First-principles data

I4/mmm NbGa3(112) on P63/mmc Mg(10-10), fit 4 by r2SCAN+rVV10 → ideal work of separation (W_sep) 2.05 J m-2, shortest film–substrate distance 2.69 angstrom, Φ(NbGa3) − Φ(Mg) 0.796 eV
α-Ta(100)/orthorhombic SrCO3(101) by r2SCAN+rVV10 (remark: this method failed a lab check: work of separation) → ideal work of separation (W_sep) 0.747 J m-2
bcc Cs(110)/orthorhombic Ru2Si(010) by r2SCAN+rVV10 → ideal work of separation (W_sep) 1.08 J m-2, shortest film–substrate distance 3.04 angstrom, Φ(Cs) − Φ(Ru2Si) -2.76 eV
F-43m ZnTe(110) on Fm-3m SrO(100) by r2SCAN+rVV10 → ideal work of separation (W_sep) 0.410 J m-2, shortest film–substrate distance 1.91 angstrom, interface dipole Δ 1.65 eV
fcc Au(110)/cubic Li2AgSb(110), coincidence cell 3 by r2SCAN+rVV10 (remark: this method failed a lab check: work of separation) → ideal work of separation (W_sep) 1.75 J m-2
rhombohedral RbDyS2(0001)/monoclinic Y2SiO5(10-1) by r2SCAN+rVV10 → ideal work of separation (W_sep) 0.416 J m-2, shortest film–substrate distance 2.67 angstrom, interface dipole Δ -3.17 eV
monoclinic MoO2(100)/rhombohedral LiCoO2(0001), coincidence cell 2 by r2SCAN+rVV10 (remark: this method failed a lab check: work of separation) → ideal work of separation (W_sep) 1.08 J m-2
Pd(001) on ZrO2(111) (baddeleyite structure) by r2SCAN+rVV10 (remark: this method failed a lab check: a work of adhesion's change between two substrates) → separation work 1.32 J m-2, work of adhesion (limited to the metal's work of cohesion) 1.32 J m-2, contact angle 112 deg
Pnma GeSe(100) on C2/c CaAl4O7(100) by r2SCAN+rVV10 → ideal work of separation (W_sep) 0.528 J m-2, shortest film–substrate distance 1.88 angstrom, interface dipole Δ 1.55 eV
Pmn21 WTe2(001) on R-3m Bi2Se3(0001) by r2SCAN+rVV10 (remark: this method failed a lab check: work of separation) → ideal work of separation (W_sep) 0.276 J m-2
Pmc21 InGaN2(100) [wurtzite (11-20)] on P4mm BaTiO3(110), fit 2 by r2SCAN+rVV10 → ideal work of separation (W_sep) 1.39 J m-2, shortest film–substrate distance 1.90 angstrom, interface dipole Δ 1.37 eV
cubic TiN(100)/cubic Si(110), coincidence cell 3 by r2SCAN+rVV10 (remark: this method failed a lab check: work of separation) → ideal work of separation (W_sep) 1.36 J m-2
tetragonal LaOCl(001)/PbFCl-type CaHBr(001) by r2SCAN+rVV10 → ideal work of separation (W_sep) 0.173 J m-2, shortest film–substrate distance 3.40 angstrom, interface dipole Δ 0.103 eV
hexagonal CrSb(10-11)/tetragonal Ca4As2O(001) by r2SCAN+rVV10 (remark: this method failed a lab check: work of separation) → ideal work of separation (W_sep) 1.26 J m-2
cubic PbSe(110)/tetragonal CuGaSe2(101) by r2SCAN+rVV10 → ideal work of separation (W_sep) 0.611 J m-2, shortest film–substrate distance 2.43 angstrom, interface dipole Δ -0.963 eV
bcc Nb(100)/trirutile MgTa2O6(100) by r2SCAN+rVV10 (remark: this method failed a lab check: work of separation) → ideal work of separation (W_sep) 1.96 J m-2
P63/mcm Ti5Si3(10-10) on Cmcm ZrSi(001) by r2SCAN+rVV10 → ideal work of separation (W_sep) 3.28 J m-2, shortest film–substrate distance 2.44 angstrom, Φ(Ti5Si3) − Φ(ZrSi) 0.187 eV
cubic SrF2(110)/tetragonal CuGaTe2(110) by r2SCAN+rVV10 → ideal work of separation (W_sep) 0.584 J m-2, shortest film–substrate distance 1.93 angstrom, interface dipole Δ -1.84 eV
cubic ZrC(100)/fcc Au(111), coincidence cell 2 by r2SCAN+rVV10 → ideal work of separation (W_sep) 2.05 J m-2, shortest film–substrate distance 2.15 angstrom, Φ(ZrC) − Φ(Au) -1.13 eV
Fd-3m Bi2Ru2O7(111) on Fm-3m Cu(111) by r2SCAN+rVV10 → ideal work of separation (W_sep) 1.88 J m-2, shortest film–substrate distance 2.00 angstrom, Φ(Bi2Ru2O7) − Φ(Cu) 0.561 eV
orthorhombic Cu2SnTe3(010)/fcc Cu(110), coincidence cell 2 by r2SCAN+rVV10 → ideal work of separation (W_sep) 1.74 J m-2, shortest film–substrate distance 2.46 angstrom, Φ(Cu2SnTe3) − Φ(Cu) 0.0452 eV
Fm-3m Ir(100) on Fm-3m ScS(100) by r2SCAN+rVV10 → ideal work of separation (W_sep) 3.61 J m-2, shortest film–substrate distance 2.88 angstrom, Φ(Ir) − Φ(ScS) 3.03 eV
Fd-3m HfMo2(111) on C2/m Nb6C5(11-1) by r2SCAN+rVV10 → ideal work of separation (W_sep) 4.25 J m-2, shortest film–substrate distance 2.09 angstrom, Φ(HfMo2) − Φ(Nb6C5) 1.12 eV
pyrochlore Gd2Ti2O7(110)/γ-Sr2GeSe4(010) by r2SCAN+rVV10 → ideal work of separation (W_sep) 0.908 J m-2, shortest film–substrate distance 2.51 angstrom, interface dipole Δ -0.264 eV
P6/mmm MgB2(10-11) on Fm-3m TiN(100) by r2SCAN+rVV10 → ideal work of separation (W_sep) 1.79 J m-2, shortest film–substrate distance 1.56 angstrom, Φ(MgB2) − Φ(TiN) 0.791 eV
Ama2 Sr2GeSe4(010) on F-43m InP(110) by r2SCAN+rVV10 → ideal work of separation (W_sep) 0.767 J m-2, shortest film–substrate distance 2.77 angstrom, interface dipole Δ -1.64 eV
monoclinic Te2O5(10-1)/tetragonal SnO2(101), coincidence cell 3 by r2SCAN+rVV10 → ideal work of separation (W_sep) 2.01 J m-2, shortest film–substrate distance 2.01 angstrom, interface dipole Δ 0.170 eV
CuAu(101)/LaAlO3(11−20) by r2SCAN+rVV10 (remark: this method failed a lab check: a work of adhesion's change between two substrates) → separation work 0.890 J m-2, work of adhesion (limited to the metal's work of cohesion) 0.887 J m-2, contact angle 112 deg
fcc Pt(111)/hexagonal Cd(0001) by r2SCAN+rVV10 → ideal work of separation (W_sep) 2.85 J m-2, shortest film–substrate distance 2.64 angstrom, Φ(Pt) − Φ(Cd) 1.97 eV
orthorhombic MoO3(100)/antifluorite Be2C(111) by r2SCAN+rVV10 → ideal work of separation (W_sep) 1.09 J m-2, shortest film–substrate distance 1.62 angstrom, interface dipole Δ 2.51 eV
Fm-3m TiN(100) on Pnma Nd2S3(101) by r2SCAN+rVV10 (remark: this method failed a lab check: work of separation) → ideal work of separation (W_sep) 0.597 J m-2
P-4m2 Ga2AsP(112) [zincblende (110)] on Pca21 Bi2MoO6(100) by r2SCAN+rVV10 → ideal work of separation (W_sep) 0.951 J m-2, shortest film–substrate distance 1.93 angstrom, interface dipole Δ 0.176 eV